Within LDA (VWN), D022 VPt₃ is found to have a DOS near EF (about ±0.4 eV) of 1.005 states/eV per atom, a spin polarization near EF of 7.68 % and a largest atomic spin magnetic moment of 0.248 μ_B. In the lab, VPt3 (phase not stated) shows an ordered moment of 1 μB (for V, 1.7 K, atomically ordered).
Within mBEEF, manganese incorporated on the vanadium sublattice in hexagonal V₂MoB₆ (P6/mmm) (1 in 6) is found to have a DOS near EF (about ±0.4 eV) of 0.375 states/eV per atom, a spin polarization near EF of 2.46 %, a M_tot per cell of 2.826 μ_B and a largest atomic spin magnetic moment of 3.085 μ_B.
monoclinic Nb₂Mo₂C₃ (C2/m) was studied in MS-B86bl, where its DOS near EF (about ±0.4 eV) equals 0.409 states/eV per atom.
tetragonal TaCu₃Zn₂ (P4/mmm) was studied in vdW-DF-cx, where its DOS near EF (about ±0.4 eV) equals 0.416 states/eV per atom.
Phosphorus incorporated on the sulfur sublattice (site 2 of 3) in enargite-type Cu₃SbS₄ (1 in 16) was studied in r²SCAN, where its DOS near EF (about ±0.4 eV) equals 0.281 states/eV per atom.
Within r²SCAN, a neutral oxygen interstitial in tetragonal MgLaSn (I4/mmm) (30-atom cell) (remark: doubtful: the average over energy may be far from the value at the Fermi level itself, and can even change the other way) is found to have a DOS near EF (about ±0.4 eV) of 0.417 states/eV per atom.
Within PBEsol, rhombohedral Ca₃ZnO (R-3m) is found to have a DOS near EF (about ±0.4 eV) of 0.627 states/eV per atom.
Within MS1, antimony incorporated on the bismuth sublattice (8-fold site) in tetragonal CuHf₂Bi₃ (P-4m2) (1 in 12) is found to have a DOS near EF (about ±0.4 eV) of 0.568 states/eV per atom.